Simulation summary

* UFeAs2 [P4/nmm], partner: Mg(0001), face: (1 1 0): r²SCAN+rVV10 work of adhesion to Mg(0001) (r2SCAN+rVV10) 2.11 J m⁻², wetting ratio W_ad/2γ with Mg(0001) (r²SCAN+rVV10) 1.49
* Ca2Ni6P5 [I4/mmm]: r²SCAN+rVV10 work of adhesion to Mg(0001) (r2SCAN+rVV10) 2.13 J m⁻², wetting ratio W_ad/2γ with Mg(0001) (r²SCAN+rVV10) 1.502
* V₄C [No. 141], partner: Mg(0001), face: (1 0 1): r²SCAN+rVV10 work of adhesion to Mg(0001) (r2SCAN+rVV10) 2.75 J m⁻²
* ScNiP [Pnma]: r²SCAN+rVV10 work of adhesion to Mg(0001) (r2SCAN+rVV10) 1.35 J m⁻², interface energy with Mg(0001) (r2SCAN+rVV10) 1.27 J m⁻², wetting ratio W_ad/2γ with Mg(0001) (r²SCAN+rVV10) 0.957
* Tc₂LaGe₂ [No. 12]: r²SCAN+rVV10 work of adhesion to Mg(0001) (r2SCAN+rVV10) 1.34 J m⁻², wetting ratio W_ad/2γ with Mg(0001) (r²SCAN+rVV10) 0.948
* Er2AlSi3 [Pnma], partner: Mg(0001), face: (0 1 0): r²SCAN+rVV10 work of adhesion to Mg(0001) (r2SCAN+rVV10) 1.65 J m⁻²
* Sr3MgO [Pm-3m]: r²SCAN+rVV10 work of adhesion to Mg(0001) (r2SCAN+rVV10) 1.02 J m⁻², wetting ratio W_ad/2γ with Mg(0001) (r²SCAN+rVV10) 0.717
* Ni₈SiP₂ [No. 71]: r²SCAN+rVV10 work of adhesion to Mg(0001) (r2SCAN+rVV10) 2.91 J m⁻², wetting ratio W_ad/2γ with Mg(0001) (r²SCAN+rVV10) 2.052
* Zn₈Ni₄Na [No. 139]: r²SCAN+rVV10 work of adhesion to Mg(0001) (r2SCAN+rVV10) 2.19 J m⁻²
* Cd₃Rh₂Y₃ [No. 189]: r²SCAN+rVV10 work of adhesion to Mg(0001) (r2SCAN+rVV10) 1.82 J m⁻², wetting ratio W_ad/2γ with Mg(0001) (r²SCAN+rVV10) 1.284
* ScY₃O [No. 221]: r²SCAN+rVV10 work of adhesion to Mg(0001) (r2SCAN+rVV10) 1.81 J m⁻², wetting ratio W_ad/2γ with Mg(0001) (r²SCAN+rVV10) 1.276
* Hf₄N₃ [No. 166]: r²SCAN+rVV10 work of adhesion to Mg(0001) (r2SCAN+rVV10) 1.66 J m⁻², interface energy with Mg(0001) (r2SCAN+rVV10) 1.12 J m⁻², wetting ratio W_ad/2γ with Mg(0001) (r²SCAN+rVV10) 1.17